Calculated properties

Mn₂HfAsP in No. 123, (1,1) superlattice by revTPSS -> density of states N(E) averaged over approximately EF ± 0.4 eV 0.800 states/eV per atom
ordered Si₀.₅Ge₀.₅O₂ in No. 82, (1,1) superlattice by MS0 -> CBM effective mass 0.54 m_e